With rev-vdW-DF2, we obtain for the band of the Si-O stretch of OH bonded to Hf and Si (one mode per cell) at the reacting site before the step O-H* + O-HfI3* → (O)2HfI2* + HI (earlier: HfI4 binds at O-H and loses I as HI) on amorphous SiO₂ surface carrying 4.1 × 10¹⁴ OH/cm² (1.5 nm² cell) (remark: not checked against measurements; one small patch, and a learned potential made the glass) an infrared band strength per cell for out-of-plane polarisation of 16 km/mol.